Simulation summary

| Crystal | System | Method | Remark | Reaction energy (final less initial state) [eV] |
|---|---|---|---|---|
| As DB (backed by 2 Ga) near the Al2O3/GaAs(001) interface (As-terminated GaAs) | 0.7 Å into the GaAs from interface 1, the upper As-terminated (001) face of GaAs against Al2O3, total charge +1, reaction: As-H + H in a bond of the channel → bare As + H2 | r²SCAN | one path at one site in one model; the bonds that change differ from those named; an end point may not be fully relaxed; the path dips below its start; the reactants have a lower arrangement; not checked against measurements | -0.77 |